With r2SCAN meta-GGA, we obtain for Cu4 Gd1 Hg1 (space group F4̄3m) a cell volume per atom of 15.4 Å^3/atom.
Calculations on Cu3 O1 P1 Se3 (space group Cm) with r2SCAN meta-GGA yield a density ρ of 5.22 g cm⁻³, an energy relative to competing phases of 122 meV per atom and an energy of cohesion of 3.60 eV atom⁻¹.
Calculations on Al8 O14 Si1 (space group Pmc2₁) with HSE06 hybrid DFT yield a calculated lowest direct bandgap of 5.12 eV.
Calculations on Al1 Fe1(101) (space group P4/mmm) with r2SCAN meta-GGA (remark: on (101), O next to Al, H to Fe) yield a dissociative chemisorption energy of H₂O with fragments on neighbouring sites at the r²SCAN level of -1.22 eV.
With r²SCAN+rVV10, we obtain for chalcopyrite CdSiAs₂(110) (space group I4̄2d) an E_surf of 0.76 J/m².
With r²SCAN+U+rVV10, we obtain for I4 Mn1 Sn1 (space group P2/c) a cell volume per atom of 37.6 Å^3/atom.
With HSE06 (on a learned potential's structures, which DFT didn't relax again where its forces were small, with any size correction from that potential's own relaxations, and in HSE06's lattice), we obtain for ilmenite-type ZnTiO3 (space group R-3) a HSE06 migration barrier of interstitial H along the lowest-energy path of 0.686 eV.
With r²SCAN+U, we obtain for Hf1 Mn2 Se6 (space group P3̄m1) an enthalpy of formation of -0.85 eV atom⁻¹.
With r²SCAN+rVV10, we obtain for a neutral Ag vacancy in K2AgVSe4 (space group Fddd) a change in total cell magnetization due to one vacancy of 0.00 μB.
With HSE06 hybrid DFT, we obtain for cubic K₃AlF₆ a calculated VBM–CBM gap of 8.83 eV.
With HSE06 hybrid DFT, we obtain for Mo15 O48 Te1 Y16 (space group P1̄) an enthalpy of formation of -2.62 eV atom⁻¹.
Calculations on a (001) slab of CaB₂O₄(I) with r2SCAN meta-GGA yield an ionisation energy of 6.50 eV.
With r2SCAN meta-GGA, we obtain for Ni3Ti-type ZrPd₃(202̄1) an E_surf of 1.99 J/m².
Calculations on Sm3Au3Sb4 (space group I-43d) with r²SCAN+rVV10 yield an enthalpy of formation of -0.99 eV atom⁻¹.
With r²SCAN+rVV10, we obtain for spinel ZnFeCrO₄ (space group Imma) an enthalpy of formation of -2.01 eV atom⁻¹.
With r2SCAN meta-GGA, we obtain for Ca1 Ru1 Si1(001) (space group P4/nmm) an E_surf of 0.44 J/m².